DFT results

HSE06 on r2SCAN geometries gives an O atom (bonded to 2 Ga and 1 Zn; 2.82 Å from the defect) at interstitial H (charge -1; as H on metal; nearest metals Ga at 1.7 Å, In at 2.0 Å, In at 2.7 Å, Ga at 3.1 Å and Ga at 3.1 Å) in amorphous InGaZnO₄ quenched at 270 K/ps (remark: such values missed their lab check; a learned potential made the glass; usually not the lowest form at this charge; the sign means little, as η is near 1) a ¹⁷O quadrupole coupling C_Q (eQV_zz/h) of -4.41 MHz.